Computed values

[r2SCAN meta-GGA] Ti0.25Zr0.75 (space group P63/mmc), random alloy: ⟨dNN(Ti–Ti)⟩ = 3.05 angstrom, average titanium–zirconium nearest-neighbour (NN) separation = 3.12 angstrom, ⟨dNN(Zr–Zr)⟩ = 3.17 angstrom
[r2SCAN meta-GGA] Zr0.25Cr0.75B2 (space group P6/mmm, #191), random solid solution: atomic volume = 8.6 Å^3/atom
[r²SCAN+U] Ba1 O8 V3 (space group P21/m, #11), (100) face, outermost layer 2 O, subsurface O, from the bulk band edges: ionization potential = 7.21 eV
[r2SCAN meta-GGA] BN, V migration by the interstitial mechanism, hexagonal, charge +2, unpaired electrons: 3 (remark: this method missed its lab check): E_mig (within the (0 0 1) plane) = 1.50 eV
[HSE06 hybrid DFT] diamond cubic silicon, substitutional Ga atom paired with a substitutional Al atom (remark: shallow levels aren't counted): most positive stable net charge = 0 e, most negative thermodynamically stable charge state = -2 e
[r2SCAN meta-GGA] Cu1 Eu1 In4 (space group Cmcm, #63), (001) face, outermost layer a half-occupied layer of EuCuIn, subsurface In: E_surf = 0.85 J m-2
[r²SCAN with HSE06 band edges] Ca3 O12 Te2 Zn3 (space group Ia-3d, #230), La incorporated on the Ca sublattice, at the allowed chemical potentials that minimize its formation energy: defect formation energy at the valence band maximum (q = +1) = -2.77 eV
[HSE06 hybrid DFT] Tm4O4(BO3)Cl (space group P21/c), interstitial Cl (remark: 4f levels left out): (+/0) charge transition level above the VBM = 1.72 eV, (+/0) charge transition level below the CBM = 4.82 eV
[HSE06 hybrid DFT] Al3 In1 P4 (space group P-43m, #215), missing In atom: (3+/+) charge transition level above the VBM = 0.97 eV, (3+/+) charge transition level below the CBM = 1.44 eV, (+/-) charge transition level above the VBM = 1.06 eV, (+/-) charge transition level below the CBM = 1.35 eV, (-/2-) charge transition level above the VBM = 1.32 eV, (-/2-) charge transition level below the CBM = 1.09 eV
[r²SCAN+rVV10] C12H6Li2O4 (dilithium naphthalenedicarboxylate) (space group P21/c, #14), (111) face, outermost layer O (out of HC3O), subsurface 2 H, HC3 (out of HC3O) and H: E_surf = 0.31 J m-2
[r²SCAN+U] SrZnNi(PO4)2 (space group P-1), (001) surface, ending in Sr over O, from the bulk band edges: CBM depth below vacuum = 1.09 eV
[r²SCAN with HSE06 band edges] Al2 Ge1 Se1 (space group I-42d, #122), H in an interstitial position, at the allowed chemical potentials that minimize its formation energy (remark: further charges may be stable): defect formation energy at the valence band maximum (q = +1) = 0.54 eV, defect formation energy at the valence band maximum (q = -1) = 2.52 eV
[r²SCAN with HSE06 band edges] Cl1 Er1 Mo1 O4 (space group C2/m, #12), Zr incorporated on the Er sublattice, at the allowed chemical potentials that minimize its formation energy (remark: further charges may be stable): midgap formation energy = 0.26 eV
[r²SCAN+rVV10 with HSE06 band edges] Al1 Cd1 S1 Sb1 (space group R3m, #160), missing Cd atom (remark: further charges may be stable): 0–0 transition energy for electron capture starting from charge state -1 = 0.43 eV, reorganization energy for electron capture by the q = -1 defect = 0.55 eV, avg. phonon energy (e⁻ capture at q = -1) = 26 meV, lower bound on the Huang–Rhys factor S for electron capture in charge state -1 = 21.1, classical barrier for nonradiative electron capture in the -1 charge state = 0.01 eV
[HSE06 hybrid DFT] cubic diamond (carbon), substitutional B atom paired with a substitutional Al atom: complex binding energy (positive = bound) for Fermi level at the valence band maximum = 2.32 eV, complex binding energy (positive = bound) for Fermi level in the middle of the gap = -1.64 eV, complex binding energy (positive = bound) for Fermi level at the conduction band minimum = -3.09 eV, complex binding energy (positive = bound) for neutral defects = 2.36 eV
[HSE06 hybrid DFT] AuInSe2 (space group I-42m), (103) surface, ending in Se over In, from the bulk band edges: ionization potential = 6.33 eV
[r2SCAN meta-GGA] Sr2Rh4GaSb3 (space group P-4m2), (001) surface, ending in half a plane of Sr over Sb: vacuum work function = 2.20 eV
[HSE06 hybrid DFT] Cd7 Te8 Zn1 (space group F-43m, #216), (110) face, outermost layer Cd3ZnTe4, subsurface Te, from the bulk band edges: CBM depth below vacuum = 4.14 eV
[r2SCAN meta-GGA] Mn2CoGa (space group Imm2), Co and Ga on each other's sites, charge: 0: swap energy ΔE_swap for two nearby atoms = 0.51 eV
[r2SCAN meta-GGA] MoN (space group P63/mmc), dilute Si solute (remark: it replaces Mo; with a chemical potential of 0.0 eV for the replaced atom): enthalpy of solution from the pure element = 1.98 eV
[r²SCAN with HSE06 band edges] Zn2SnSiAs4 (space group I-4), Si vacancy: number of singly occupied orbitals in the 0 charge state = 0.00, number of singly occupied orbitals in the -2 charge state = 0.00, number of singly occupied orbitals in the -3 charge state = 1
[r²SCAN+rVV10] bulk Janus 3R-molybdenum sulfide selenide, one sulfur and one selenium atom with their lattice sites swapped, charge: 0: swap energy ΔE_swap for two nearby atoms = -0.05 eV
[r2SCAN meta-GGA] Ba3 Fe2 O5 Te1 (space group P4/mmm, #123), (001) face, outermost layer a half-occupied layer of Te, subsurface Ba, from the bulk band edges: CBM depth below vacuum = 5.15 eV
[r2SCAN meta-GGA] In3 Ni2 (space group P-3m1, #164), neutral missing In atom, 2d site at (1/3, 2/3, 0.65), In-rich limit: net magnetic moment change Δμ = 0.0 μ_B